Computed values

Within PBEsol, the band of the bend of OH bonded to Si (the lower in wavenumber of 2 such; 3 modes per cell) at the reacting site after the step O-H* + SiPh(OMe)3 → O-SiPh(OMe)2* + MeOH on low-cristobalite SiO₂(101) (single-silanol coverage: 4.9 nm⁻²) (1.6 nm² surface cell) (remark: such values missed their lab check in r2SCAN+rVV10; the product may have lower forms) is found to have a harmonic wavenumber (intensity-weighted mean) of 921 cm-1.
Within PBEsol, the band of the bend of SiH bonded to Ge and two Si (2 modes per cell) at the reacting site before the step SiH2Cl2(g) → SiH2Cl* + Cl* (at two bonded surface atoms (bare Ge and bare Ge)) on Si(110) surface with all other sites capped by H (1.3 nm² surface cell) is found to have a harmonic wavenumber (intensity-weighted mean) of 578 cm-1.
Within rev-vdW-DF2, the band of the bend of OH bonded to Hf (one mode per cell) at the reacting site before the step O-H* + HfCl4 → O-HfCl3* + HCl on hydroxylated m-HfO₂(1̄11) surface (OH coverage: 2.3 nm⁻² terminal, 2.3 nm⁻² bridging) (1.3 nm² surface cell) (remark: such values missed their lab check in r2SCAN+rVV10) is found to have a harmonic wavenumber of 680 cm-1.
The complex formed by interstitial oxygen and nitrogen-site carbon in β-trisilicon tetranitride (charge +2, C1 symmetry, local vibrational mode: the 2nd highest of 2, in a phonon gap) was studied in RPBE at r2SCAN's lattice (remark: its lab check passed, but had no case like this; may lie within the host's longitudinal optical band), where its harmonic wavenumber equals 746 cm-1.